Calculated properties

According to transition-state theory on HSE06-D3(BJ)//r2SCAN+rVV10, the reaction N-H* + MoCl5 → N-MoCl4* + HCl at a full inhibitor layer of benzenethiol (bound by PhSH + NH2* → C6H5S* + NH3; 3.4 per nm²) on amorphous Si3N4 with 4.3 NH2 and 4.3 NH per nm² (1.16 nm² cell, gas at 10 Pa) (remark: not checked against measurements; its edge-sharing tetrahedra may be unusually reactive; one patch of a glass that a learned potential made; the slab has a lower form; with estimated vibrations) has a log10 of net reaction events per site per second at 250 °C, disregarding competing reactions of -21.4, a log10 of net reaction events per site per second at 400 °C, disregarding competing reactions of -17.1 and a log10 of net reaction events per site per second at 550 °C, disregarding competing reactions of -14.3.
According to ωB97X-D3(BJ), gaseous Co(CO)2(NO) (remark: spin-contaminated) has a dipole moment of 2.13 D.
At the HSE06 on r2SCAN geometries level, an O atom (bonded to 3 Ga; 3.23 Å from the defect) at an O vacancy (charge 0; the missing O was bonded to 3 Ga; nearest metals Ga at 1.5 Å, Ga at 1.6 Å, Ga at 2.2 Å, Ga at 3.4 Å and Ga at 3.5 Å) in Ga2O3 in the amorphous state (remark: such values missed their lab check; a learned potential made the glass) shows a ¹⁷O quadrupole coupling constant (C_Q) of 5.07 MHz.
At the HSE06 level, P21/c Hf0.5Zr0.5O2 with 9.38% of the cations replaced by Ce (zero external stress, random alloy modelled by one Zr15Hf14Ce3O64 SQS) shows an average clamped static dielectric constant of 19.4, a minimum principal static dielectric constant (clamped, constant strain) of 16.7, an intermediate principal value of the clamped static dielectric tensor of 19.8 and a largest principal static dielectric constant at fixed strain of 21.7.
At the transition-state theory on optB88-vdW//r2SCAN+rVV10 level, the reaction Hf(NEtMe)4 → C12H31HfN4* + H* (by C-H scission; Hf(NEtMe)4 = tetrakis(ethylmethylamido)hafnium) at a full inhibitor layer of butanethiol (bound by BuSH → C4H9* + S* + ½ H2; 2.7 per nm²) on W (110), bare (supercell area 1.48 nm², p_gas = 10 Pa) (remark: not checked against measurements; a product has no bond to the surface, and might desorb; assumes that the H is carried off; its electronic state is in doubt; the inhibitors move aside, over an unknown barrier; with estimated vibrations) shows a log10 of net reaction events per site per second at 150 °C, disregarding competing reactions of -2.2, a log10 of net reaction events per site per second at 250 °C, disregarding competing reactions of -3.1 and a log10 of net reaction events per site per second at 350 °C, disregarding competing reactions of -3.8.
At the r2SCAN+rVV10 level, P21/c ZrO2 with 12.5% of the cations replaced by C (zero external stress, random alloy modelled by one Zr28C4O64 SQS) (remark: not checked against measurements) shows a pseudocubic lattice parameter, shortest axis of 5.150 Å, a median of the three pseudocubic lattice parameters of 5.202 Å and a largest pseudocubic lattice parameter of 5.345 Å.
At the r2SCAN+rVV10 level, the reaction O-SiMe3* + AlMe2(OiPr) → O-AlMe(OiPr)* + SiMe4 (inhibitor's displacement; following O-H* + SiMe3(NMe2) → O-SiMe3* + HNMe2; the grafted Si is bonded to one O of the surface) on α-cristobalite SiO2(101) with 4.9 single silanols per nm² (1.63 nm² cell) shows a d(Al–O) at the TS (bond formed) of 1.80 Å, a d(Si–C) at the TS (bond formed) of 2.56 Å, a TS bond length of the Si–O bond that is cleaved of 2.26 Å, a TS bond length of the Al–C bond that is cleaved of 2.02 Å and a lower bound on the magnitude of the imaginary frequency at the transition state of 195 cm⁻¹.
At the harmonic transition-state theory on RPBE//rev-vdW-DF2 level, the splitting of adsorbed SiClI2 into adsorbed SiI2 and one chlorine adatom on the silicon-terminated (210) face of TiSi (axis lengths b < c < a) (remark: only an estimate, as no saddle converged) shows a log10 k_fwd (s⁻¹) at 200 °C of 10.9, a log10 k_fwd (s⁻¹) at 300 °C of 11.3 and a log10 k_fwd (s⁻¹) at 400 °C of 11.6.
According to PBEsol on HSE06 geometries, a substitutional Sb impurity at the Ga site in wurtzite GaN [P63mc] (charge +1, spin 1/2, about C3v symmetry, nucleus: N with 3 Ga at 1.96 Å and 1 Sb at 2.12 Å, with the most spin) has an isotropic hyperfine parameter A_iso of ¹⁴N of 73.1 MHz, a nitrogen-14 anisotropic hyperfine parameter (A∥ − a)/2 of 8.30 MHz, an e²Qq/h (¹⁴N) of 0.86 MHz and a net unpaired spin inside the atomic Voronoi polyhedron of 0.176 electrons.
At the r2SCAN+rVV10//rev-vdW-DF2 level, the surface reaction Al(CH3)2_ads → Al(CH3)_ads + CH3_ads on RuAl(100), Al termination (remark: the same calculation in rev-vdW-DF2 missed its lab check) shows a forward activation barrier from the adsorbed reactant of 0.93 eV.
At the CCSD(T) with measured sublimation enthalpies and rev-vdW-DF2's formation energy of the solid level, TaF5(g) + 13/2 SiH2I2(g) → TaSi2(s) + 5/4 SiF4(g) + 13/4 SiI4(g) + 13/2 H2(g) shows a ΔH(298 K) of reaction of -3.60 eV.
According to ωB97M-V//PBE0-D3(BJ), the gas-phase reaction Sn(vinyl)Cl3 → SnCl3 + vinyl (remark: not checked against measurements) has a bond-breaking enthalpy at 298 K of 309.2 kJ/mol, a Δ_rG (298 K, 1 bar) of 258 kJ/mol, a Δ_rG (500 K, 1 bar) of 221 kJ/mol and a Δ_rG (700 K, 1 bar) of 185 kJ/mol.
According to optB88-vdW//rev-vdW-DF2, the reaction Rh(acac)(CO)2* → Rh(acac)(CO)* + CO* on Rh(111) precovered with 1.3 acac per nm² (1.57 nm² cell, acac: acetylacetonate) (remark: the same calculation in rev-vdW-DF2 missed its lab check on clean surfaces' barriers) has a forward activation barrier from the adsorbed reactant of 0.40 eV, a transition-state energy relative to the gas-phase reactant of -2.90 eV and a TS energy shift, covered minus clean surface, gas-referenced of 0.13 eV.
At the r2SCAN+rVV10 level, the reaction O-H* + Hf(NMe2)4 → O-Hf(NMe2)3* + HNMe2 (Hf(NMe2)4 = tetrakis(dimethylamido)hafnium) at a full inhibitor layer of bis(dimethylamino)dimethylsilane (bound by SiMe2(NMe2)2 + H* → SiC4H12N* + C2H7N; 1.7 per nm²), less one molecule per cell, on a-HfO2 with a surface OH coverage of 6.7 per nm² (slab cell with a surface area of 1.19 nm²) (remark: one patch of a glass that a learned potential made; other bonds change too) shows a q_Bader of the reacting H atom at the transition state of 0.57 e, a q_Bader of the reacting Hf atom at the transition state of 2.50 e and a q_Bader of the reacting N atom at the transition state of -1.21 e.
At the scalar-relativistic MP2 level, a pair of neutral Br and Ba atoms in vacuum (lowest state found, head-on (180° c.m. scattering), c.m. energies) (remark: not checked against measurements; less sure, as one determinant describes the pair poorly) shows a turning-point distance for a collision energy of 1000 eV of 0.692 Å.
At the rev-vdW-DF2 level, N-substituted NiAl(100) (Al-terminated, one Al → N, site depth 2.9 Å) (N moves off-site on relaxation) (remark: this method missed its lab check on pure metals; run without spin, though it may be magnetic; a host atom moved far off its site; metastable, as a structure with a displaced host atom lies lower; reference state: run without spin, though it may be magnetic) shows an impurity segregation energy, E(this site) − E(same site type 5.7 Å deep) of -1.27 eV.
According to rev-vdW-DF2, Al(CH2CHCH2)(CH3)2/IrAl(110) with mixed Al/Ir termination (remark: this method missed its lab check on binding energies; some starts fell apart, so it may be short-lived) has a Gibbs adsorption energy within the harmonic approximation at 200 °C and 10 Pa of -1.25 eV, a Gibbs adsorption energy within the harmonic approximation at 300 °C and 10 Pa of -0.93 eV and a Gibbs adsorption energy within the harmonic approximation at 400 °C and 10 Pa of -0.61 eV.
At the RPBE//rev-vdW-DF2 level, the reaction Ru(Cp)* → Ru* + (Cp)* on Ru(0001) (remark: DFT didn't follow the whole path) shows a forward activation barrier from the adsorbed reactant of 1.57 eV.
According to ωB97M-V/SMD//B3LYP-D4 with 12 explicit outer waters and a learned potential's vibrations, the aqueous conversion of [Cu(C3H2O4)2(H2O)]³⁻ (T-shaped, singlet, ligand bound by 2 carboxyl O) to [Cu(C3H2O4)2(H2O)2]³⁻ (tetrahedral, singlet, ligand bound by 2 carboxyl O) (balanced by liquid water; ligand, in any protonation state: malonate) (remark: not checked against measurements; unsure by about 10 kJ/mol) has a standard-state Gibbs free energy change (25 °C) of 30.0 kJ/mol.
According to rev-vdW-DF2, H atom transfer from adsorbed CH3CH to the Si-terminated Mo5Si3(110) surface, leaving CH2CH* (remark: this method missed its lab check) has a forward activation barrier from the adsorbed reactant of 0.89 eV.
At the transition-state theory with Eckart tunneling on ωB97M-V//ωB97X-D3(BJ) level, the gas-phase reaction HfCl4 + Si(NH2)4 → Hf(NH2)Cl3 + SiCl(NH2)3 (second reactant: a molecular model of an amino group; surface modeled: silicon nitride) (remark: not checked against measurements; the pair has a much lower bound form, so the molecule may stay on the site instead; another of the model's groups binds in the highest saddle, which may lie too low; overstated, as the saddle lies below the reactants; the pair may be trapped as a complex) shows a log10 k at 100 °C (high-pressure limit, k in cm³ molecule⁻¹ s⁻¹) of -12.8, a log10 k at 200 °C (high-pressure limit, k in cm³ molecule⁻¹ s⁻¹) of -13.5, a log10 k at 300 °C (high-pressure limit, k in cm³ molecule⁻¹ s⁻¹) of -13.9 and a log10 k at 400 °C (high-pressure limit, k in cm³ molecule⁻¹ s⁻¹) of -14.2.
At the harmonic transition-state theory on rev-vdW-DF2 level, the reaction SiH3N(CH3)2* → SiH2N(CH3)2* + H* on Co/Si-terminated CoSi(100) precovered with 1.3 iPr-amd per nm² (1.56 nm² cell, iPr-amd: N,N'-diisopropylacetamidinate) (remark: this method missed its lab check on clean surfaces' barriers; it may split as it lands; may be too fast, as any rise to the separated fragments isn't counted) shows a log10 k_fwd (s⁻¹) at 200 °C of 12.8, a log10 k_fwd (s⁻¹) at 300 °C of 12.9 and a log10 k_fwd (s⁻¹) at 400 °C of 12.9.
At the PBEsol + defect scattering theory level, off-center B on the Rh site in RhSi [Pnma] (remark: not checked against measurements; only the initial slope, as a whole at.% may add far less) shows an orientationally averaged specific residual resistivity (dilute limit) of 163 μΩ cm per at.%.
According to r2SCAN+rVV10//rev-vdW-DF2, the reaction SiH4* → SiH3* + H* on Mo(110) precovered with 8.9 Cl per nm² (1.12 nm² cell) (remark: the same calculation in rev-vdW-DF2 missed its lab check on clean surfaces' barriers; an adsorbed state may be short-lived; it may split as it lands; the layer rearranges into a higher form than its reference, and a lower one may exist; the barrier may be far too high, as the top wasn't joined to the reactant; getting through the layer probably has a higher barrier; no saddle, as the path falls straight to the products) has a barrier along the proposed path, relative to the adsorbed reactant of 0.22 eV.